Compound & Symmetry & System & Functional & Remark & Result \\
\hline
Sn$_{3}$Y & Pm$\bar{3}$m, No. 221 & (111) face, 8.0 Å film & r2SCAN+rVV10 & - & electron work function 4.01 eV \\
SSe$_{3}$TaW & P3m1, No. 156 & Bi substitutional on S, 1 in 4 & vdW-DF2 & - & DOS within ~0.4 eV of E$_{F}$ 0.402 states/eV per atom \\
C$_{2}$CaO$_{6}$Zn & R$\bar{3}$, No. 148 & - & GGA-PBE & - & formation energy per atom -1.97 eV/atom \\
AsCd$_{2}$P$_{3}$Sn$_{2}$ & C2, No. 5 & Se substitutional on P (site 1 of 2), 8.33% Se & r²SCAN & - & cell length a 13.21 Å; unit-cell edge length b 6.012 Å; c 6.004 Å; average of the 4 shortest interatomic distances from the doping site 2.726 Å; ΔV/V (per-atom volumes) 1.635 % \\
HfFeSi & Pnma & (010) surface, 7.9 Å film & GGA-PBE & doubtful & electron work function 4.14 eV \\
CdGeSe3 & R3m & sheet, 1 layer & optB86b-vdW & doubtful & electron work function 6.36 eV \\
2H-silicon carbide & P6$_{3}$mc, No. 186 & (10$\bar{1}$0) face, 10.7 Å film, hydrogen-capped & RPBE & doubtful: it includes the strain energy of another functional's geometry & E$_{surf}$ with the bulk solid and H$_{2}$ molecules as reference states -0.027 J/m^2 \\
Ge$_{3}$N$_{8}$Zr$_{3}$ & R3, No. 146 & neutral N-site vacancy (next to 1 Ge), 28-atom cell & GGA-PBEsol & - & largest displacement of a host atom 0.214 Å \\
WSeTe & Cm & Nb substituting for W (next to 1 Se and 5 Te), 1 in 8 & PBE+D3(BJ) & - & cell length a 27.28 Å; unit-cell edge length b 3.403 Å; c 5.889 Å; average of the 6 shortest interatomic distances from the doping site 2.713 Å; ΔV/V (per-atom volumes) 0.620 % \\
LiNaNb$_{2}$O$_{6}$ & R3, No. 146 & Mg substitutional on Na, 1 in 4 & GGA-PBE & doubtful & total spin magnetic moment of the cell 0.331 Bohr magnetons; largest local magnetic moment (spin contribution) 0.075 Bohr magnetons \\
FeNiPt$_{2}$ & Pmmm, No. 47 & (110) face, 6.5 Å film & MACE-MPA-0 (machine-learned potential) & - & surface energy 1.73 J/m^2 \\
LiAgF2 & R-3m & (10-10) surface, 3.4 Å film & GGA-PBEsol & - & electron work function 4.91 eV \\